{"formula": "4H-SiC", "sg": "P6_3mc, no. 186", "case": "magnesium-fluorine pair (Mg_Si–F_i), 4H polytype, charge +1, spin 1, on the quasi-cubic site of Si, about Cs symmetry, nucleus: C with 3 Si at 1.83 to 1.85 Å and 1 Mg at 2.03 Å, 3.59 Å from the atom with the most spin", "xc": "HSE06 hybrid DFT", "isotropic ¹³C hyperfine coupling constant [MHz]": 10.2, "¹³C anisotropic hyperfine parameter b (A∥ = a + 2b) [MHz]": 10.3, "site spin magnetisation (Voronoi-cell integration) [electrons]": 0.210, "s-projected spin magnetization within the atom's PAW sphere [electrons]": 0.007, "site-projected net spin of p character (PAW sphere) [electrons]": 0.119}